An isolated sheet of WSeTe (in-plane εxx = εyy = +1.5%) was studied in MACE-MPA-0 (machine-learned potential), where its wavenumber of the lowest-lying optical phonon at the Brillouin zone centre (negative if imaginary) equals 130.8 cm-1.

B3 aluminum phosphide ([110] axis strained by -4.5%, remaining dimensions unchanged) was studied in GFN1-xTB (tight binding), where its wavenumber of the lowest-lying optical phonon at the Brillouin zone centre (negative if imaginary) equals 389.2 cm-1.

Within DFT-PBEsol, La₂BiAlO₆ (space group P4/mmm) is found to have a wavenumber of the lowest-lying optical phonon at the Brillouin zone centre (negative if imaginary) of -264.7 cm-1.

Within PET-OMat-S (machine-learned potential), Cd2SSe (space group P-4m2) (-2% uniaxial strain along [100]) is found to have a wavenumber of the lowest-lying optical phonon at the Brillouin zone centre (negative if imaginary) of 47.32 cm-1.

Th₂SbN₂ (space group I4/mmm) was studied in DFT-r2SCAN, where its wavenumber of the lowest-lying optical phonon at the Brillouin zone centre (negative if imaginary) equals 62.13 cm-1.

Within DFT-PBEsol, wurtzite aluminum antimonide (space group P6₃mc) is found to have a wavenumber of the lowest-lying optical phonon at the Brillouin zone centre (negative if imaginary) of 43.99 cm-1.

Within PET-OMAD-S (machine-learned potential), an isolated sheet of SnSSe is found to have a wavenumber of the lowest-lying optical phonon at the Brillouin zone centre (negative if imaginary) of 134.3 cm-1.

Within SevenNet-l3i5 (machine-learned potential), TiIn₃N₄ (space group Pm3̄m) is found to have a wavenumber of the lowest-lying optical phonon at the Brillouin zone centre (negative if imaginary) of -226.7 cm-1.

Within EAM (force field), ZrTa₂ (space group I4/mmm) (+3% strain applied along the [001] axis) is found to have a wavenumber of the lowest-lying optical phonon at the Brillouin zone centre (negative if imaginary) of 121.5 cm-1.

D022 niobium trialuminide (space group I4/mmm) (sheared by +1.5% between the [110] and [001] axes) was studied in PET-OMat-S (machine-learned potential), where its wavenumber of the lowest-lying optical phonon at the Brillouin zone centre (negative if imaginary) equals 175.1 cm-1.

Within DFT-PBEsol, Sr2BiTaO6 (space group Pmm2) (on the lattice of Ba2BiTaO6) is found to have a wavenumber of the lowest-lying optical phonon at the Brillouin zone centre (negative if imaginary) of -85.25 cm-1, an average high-frequency dielectric constant of 4.469 and a mean long-wavelength refractive index of 2.114.

Within DFT (LDA), B2 nickel monoaluminide (space group Pm3̄m) ([111] axis strained by +2%, remaining dimensions unchanged) is found to have a wavenumber of the lowest-lying optical phonon at the Brillouin zone centre (negative if imaginary) of 281.6 cm-1.

Within PET-OMat-S (machine-learned potential), TaNbV2N4 (space group Pm) is found to have a wavenumber of the lowest-lying optical phonon at the Brillouin zone centre (negative if imaginary) of 143.1 cm-1.

Within PET-OMat-S (machine-learned potential), RuPt₂NiSi₂ (space group R3̄m) is found to have a wavenumber of the lowest-lying optical phonon at the Brillouin zone centre (negative if imaginary) of 65.80 cm-1.

W₃Fe (space group R3̄m) was studied in PET-OMat-S (machine-learned potential), where its wavenumber of the lowest-lying optical phonon at the Brillouin zone centre (negative if imaginary) equals 86.96 cm-1.

Within PET-OMAD-S+D3(BJ) (machine-learned potential), ordered GaTe₀.₂₅Se₀.₇₅ (space group P3m1) is found to have a wavenumber of the lowest-lying optical phonon at the Brillouin zone centre (negative if imaginary) of 15.29 cm-1.

Within PBEsol+D3(BJ), CdI2-type tin diselenide is found to have a wavenumber of the lowest-lying optical phonon at the Brillouin zone centre (negative if imaginary) of 134.0 cm-1.

Within SevenNet-0 (machine-learned potential), SrLaCu10 (space group P6/mmm) is found to have a wavenumber of the lowest-lying optical phonon at the Brillouin zone centre (negative if imaginary) of 57.37 cm-1.

Within DFT-r2SCAN, In₂GaSb₂As (space group Imm2) is found to have a wavenumber of the lowest-lying optical phonon at the Brillouin zone centre (negative if imaginary) of 42.48 cm-1.

ordered Mg₀.₅Zn₀.₅O (space group R3̄m) ((0001) in-plane biaxial strain of -0.5%) was studied in DFT (LDA), where its wavenumber of the lowest-lying optical phonon at the Brillouin zone centre (negative if imaginary) equals 174.7 cm-1.

Within revPBE, MgBi2TiO6 (space group R-3) is found to have a wavenumber of the lowest-lying optical phonon at the Brillouin zone centre (negative if imaginary) of -48.85 cm-1.

CoCuAl2 (space group P4/mmm) (at 2 GPa) was studied in EAM (force field), where its wavenumber of the lowest-lying optical phonon at the Brillouin zone centre (negative if imaginary) equals 157.4 cm-1.

platinum diselenide (space group P3̄m1) (in the PtS₂ lattice) was studied in PBE+D3(BJ), where its wavenumber of the lowest-lying optical phonon at the Brillouin zone centre (negative if imaginary) equals 171.6 cm-1.

Ag₄HfSe₂S₂ (space group P4̄2₁m) was studied in SevenNet-0 (machine-learned potential), where its wavenumber of the lowest-lying optical phonon at the Brillouin zone centre (negative if imaginary) equals 11.95 cm-1.